rhombohedral CaNi(CO<sub>3</sub>)<sub>2</sub> [R-3] / r2SCAN+U / effective density of valence states at 300 K: 1.8e+20 per cm³ / distance to the next valence band of its spin: 0.28 eV / distance to the valence top of the other spin: 0.45 eV
orthorhombic Ti<sub>5</sub>TaIr<sub>6</sub> [Immm] / DFT (r2SCAN) / permittivity at 633 nm (ε1): 14 / permittivity at 633 nm (ε2): 32
trigonal AgGaAl [P3m1] / DFT (r2SCAN) / field gradient Vzz (Ag): -3.04 ×10²¹ V/m² / field gradient's asymmetry (Ag): 0.00 / field gradient Vzz (Ga): -6.77 ×10²¹ V/m² / field gradient's asymmetry (Ga): 0.00 / quadrupole coupling size (Ga): 28.0 MHz / highest NQR line (Ga): 14.0 MHz
tetragonal RhPdZn<sub>2</sub> [P4/mmm] / DFT (r2SCAN) / reflectance (450 nm): 52 % / reflectance (550 nm): 53 % / reflectance (633 nm): 59 % / reflectance (650 nm): 60 %
tetragonal La<sub>3</sub>YMg<sub>4</sub> [P4/mmm] / DFT (r2SCAN) / electrons per atom (filled shells, La 5d): 2.8 / band centre from the Fermi level (filled shells, La 5d): -1.10 eV / electrons per atom (filled shells, La 4f): 0.1 / band centre from the Fermi level (filled shells, La 4f): -0.64 eV / electrons per atom (filled shells, Y 4d): 2.4 / band centre from the Fermi level (filled shells, Y 4d): -1.05 eV
monoclinic Zn<sub>3</sub>Mn<sub>3</sub>(AsO<sub>4</sub>)<sub>4</sub> [P2<sub>1</sub>/c] / r2SCAN+U / mean Bader charge (Zn): 1.42 e / mean Bader charge (Mn): 1.57 e / mean Bader charge (As): 2.83 e / mean Bader charge (O): -1.27 e
tetragonal Sr<sub>4</sub>Nb<sub>3</sub>O<sub>10</sub> [I4/mmm] / DFT (r2SCAN) / states at the Fermi level: 0.24 per eV per atom
C14H18Fe [P-1] / r2SCAN+rVV10 / electrons per atom (filled shells, Fe 3d): 6.7 / band centre from the valence band top (filled shells, Fe 3d): -1.55 eV / electrons per atom (filled shells, C 2p): 3.2 / band centre from the valence band top (filled shells, C 2p): -6.82 eV / electrons per atom (filled shells, H 1s): 0.6 / band centre from the valence band top (filled shells, H 1s): -6.58 eV
monoclinic CdZn<sub>2</sub>O<sub>3</sub> [Cc] / DFT (r2SCAN) / bulk over shear modulus: 4.41 / longitudinal sound speed: 5.31 km/s / transverse sound speed: 2.22 km/s / mean sound speed: 2.51 km/s / Debye temperature: 317 K / minimum lattice thermal conductivity: 0.98 W/(m K)
Zr4AuC2P [P-6m2] / DFT (r2SCAN) / electrons per atom (filled shells, Zr 4d): 2.9 / electrons per atom (filled shells, Au 5d): 9.6 / band centre from the Fermi level (filled shells, Au 5d): -5.05 eV / electrons per atom (filled shells, C 2p): 3.3 / band centre from the Fermi level (filled shells, C 2p): -3.07 eV / electrons per atom (filled shells, P 3p): 3.8
tetragonal Cu<sub>4</sub>NiS<sub>4</sub> [I-42m] / DFT (r2SCAN) / electrons per atom (filled shells, Cu 3d): 9.6 / band centre from the Fermi level (filled shells, Cu 3d): -2.70 eV / electrons per atom (filled shells, Ni 3d): 8.7 / band centre from the Fermi level (filled shells, Ni 3d): -2.24 eV / electrons per atom (filled shells, S 3p): 4.9 / band centre from the Fermi level (filled shells, S 3p): -4.27 eV
cubic ScNiPtIn [F-43m] / DFT (r2SCAN) / log moment slope with log volume: 5.37 / hydrostatic bulk modulus: 144 GPa
orthorhombic BaGa<sub>2</sub>Sn<sub>4</sub> [Cmmm] / DFT (r2SCAN) / states at Fermi level with spin-orbit coupling: 0.44 per eV per atom
rutile-type silicon dioxide / DFT (r2SCAN) / mean Bader basin volume (Si): 2.5 Å³ / mean Bader basin volume (O): 10.4 Å³
orthorhombic Pd<sub>8</sub>Au<sub>2</sub>Se [Imm2] / DFT (r2SCAN) / unscreened plasma energy of free electrons: 3.08 eV / least unscreened plasma energy over polarisations: 2.54 eV / lowest plasmon: 21.80 eV / plasmonic quality −ε1/ε2 at 633 nm: 0.40 / sunlight absorbed by an opaque piece: 36 % / daylight through a 10 nm film: 26 %
Sc3Rh3Ga8 [Immm] / DFT (r2SCAN) / electrons per atom (filled shells, Ga 4p): 2.3 / band centre from the Fermi level (filled shells, Ga 4p): -3.52 eV
orthorhombic TmCoSn [Pnma] / DFT (r2SCAN) (remark: 4f levels left out) / calculated band gap: 0.00 eV
trigonal Sc<sub>2</sub>CuAgSn<sub>2</sub> [P3m1] / DFT (r2SCAN) / permittivity at 633 nm (ε1): 5.2 / permittivity at 633 nm (ε2): 29
tetragonal GaZrMoO<sub>6</sub> [P4<sub>2</sub>nm] / r2SCAN+U / electrons per atom (filled shells, Ga 4s): 0.5 / band centre from the valence band top (filled shells, Ga 4s): -6.45 eV / electrons per atom (filled shells, Ga 4p): 0.7 / band centre from the valence band top (filled shells, Ga 4p): -4.65 eV / electrons per atom (filled shells, Zr 4d): 1.7 / band centre from the valence band top (filled shells, Zr 4d): -3.96 eV
orthorhombic Sc<sub>6</sub>ZrIn<sub>5</sub> [Immm] / DFT (r2SCAN) / volume: 22.7 Å³ per atom
Sc5In2Sb [I4/mcm] / DFT (r2SCAN) / electrons outside the atoms per formula unit: 0.32
rhombohedral MgSnTe<sub>2</sub> [R-3m], 119Sn Mössbauer effect / r2SCAN+rVV10 / isomer shift against CaSnO3 or SnO2 (Sn): 3.72 mm/s / quadrupole splitting (Sn): -0.08 mm/s / field gradient Vzz (Sn): 0.98 ×10²¹ V/m² / field gradient's asymmetry (Sn): 0.00
orthorhombic BaLu<sub>2</sub>S<sub>4</sub> [Pnma] / hybrid DFT (HSE06) / calculated band gap: 2.59 eV
orthorhombic Sc<sub>11</sub>Ag<sub>4</sub>In<sub>9</sub> [Cmmm] / DFT (r2SCAN) / nearest neighbours (Sc–Ag): 2.83 Å / nearest neighbours (Ag–In): 2.97 Å / nearest neighbours (Sc–In): 3.07 Å
hexagonal W<sub>2</sub>Co<sub>3</sub>Rh<sub>3</sub> [P-6m2] / DFT (r2SCAN) / log moment slope with log volume: 2.23 / hydrostatic bulk modulus: 263 GPa
needle-like strontium hafnium selenide / r2SCAN+rVV10 shifted to the HSE06 gap / calculated onset above band gap: 0.07 eV / onset of direct absorption at 10 per μm: 2.16 eV / direct absorption at 589 nm: 7.2 per μm / efficiency of an ideal solar cell 0.5 μm thick by direct absorption: 25.3 %
triclinic Cr<sub>3</sub>V(PO<sub>4</sub>)<sub>6</sub> [P1] / r2SCAN+U / elastic constant (C45): -2.2 GPa / elastic constant (C46): -2.5 GPa / elastic constant (C56): 6.1 GPa
orthorhombic calcium monosilicide [Cmcm] / DFT (r2SCAN) / mean interband ε2 from 800 to 2500 nm: 7.9
orthorhombic La<sub>2</sub>Pd<sub>2</sub>Ga [Immm] / DFT (r2SCAN) / mean Bader basin volume (La): 22.9 Å³ / mean Bader basin volume (Pd): 23.0 Å³ / mean Bader basin volume (Ga): 22.8 Å³
monoclinic La<sub>2</sub>Ce<sub>3</sub>AcN<sub>6</sub> [C2/m] / hybrid DFT (HSE06) / calculated band gap: 0.00 eV
cubic Mg<sub>3</sub>Ir<sub>3</sub>Si<sub>8</sub> [F-43m] / DFT (r2SCAN) / volume: 16.2 Å³ per atom
trigonal K<sub>2</sub>NaAg<sub>3</sub>(CN)<sub>6</sub> [P-31m] / hybrid DFT (HSE06) / calculated least direct gap: 3.67 eV / calculated band gap with spin-orbit coupling: 3.63 eV